DFT results

rev-vdW-DF2 predicts that 1T-PtSe$_2$ has an enthalpy of formation of -0.38 eV/atom.